Calculated properties

At the DFT (LDA) level, the neutral Te vacancy (V(Te)) in MoSeTe (P3̄m1, trigonal) (calculated in a cell of 24 atoms) (remark: doubtful) shows a total magnetization of the cell of 0.125 Bohr magnetons and a maximum local spin moment of 0.031 Bohr magnetons.
At the DFT (LDA) level, the (001) monoclinic HfO₂ surface (5.3 Å thick film) shows an electron affinity χ of 3.47 eV. When HfO2 (phase not stated) is measured, the electron affinity is 2.5 eV.